crystal, space group, theory, remark, mixing energy relative to CsYHgSe3 and CsYHgS3 in the Cmcm structure [meV/atom]
Cs2Y2Hg2Se3S3, Cm, WC, doubtful: it includes the strain energy of another functional's geometry, 5.592